Simulation summary

Formula & Space group & Case & Theory & Remark & Result \\
\hline
Mg5S4Se & No. 44 & - & TPSS & - & theoretical VBM–CBM gap 3.18 eV \\
Au2GeO2 & C2/c & - & PBE & - & average volume per atom 17.0 A^3/atom \\
Sc2O3 & R-3c & - & PBE & doubtful & hole effective mass mh* harmonically averaged over directions 1.408 m0 \\
HgCd3S2Se2 & No. 156 & (0001)-plane biaxial strain: +3%, cell clamped out of plane & Stillinger-Weber (force field) & without LO-TO splitting & top zone-centre optical mode 339 1/cm \\